Calculations on the reaction Ga(CH3)* + F* + Al(CH3)3(g) → Ga(CH3)2* + AlF(CH3)2(g) at a top Ga atom (originally bonded to 3 N and 3 F) on GaN(0001), with three F for every four top Ga atoms (surface area of 1.40 nm² per cell) with HSE06-D3(BJ)//r²SCAN+rVV10 (remark: not checked against measurements; a state may be metastable; the polar slab has an unscreened field) yield a ligand uptake energy (negative = exothermic) of 1.16 eV.

With ωB97M-V//r²SCAN+rVV10, we obtain for the reaction HfH2* + F* + SiH4(g) → HfH3* + SiH3F(g) at a top Hf atom (originally bonded to 5 F and 1 O) on amorphous HfO2 with 6.7×10¹⁴ F atoms/cm² (surface area of 1.19 nm² per cell) (remark: not checked against measurements; one patch of a glass that a learned potential made; the surface is metastable, as it has a lower form) a ligand uptake energy (negative = exothermic) of 0.94 eV.